compound & case & theory & binding energy Eb ((Zr_Hf-Zr_Hf)^0 formed from Zr_Hf^0 + Zr_Hf^0, positive means attraction) [eV] & binding energy Eb ((Zr_Hf-Zr_Hf)^- formed from Zr_Hf^- + Zr_Hf^0, positive means attraction) [eV] \\
\hline
m-HfO2 & Zr at the Hf position neighboring Zr at the Hf position & HSE06 & 0.00 & 0.10 \\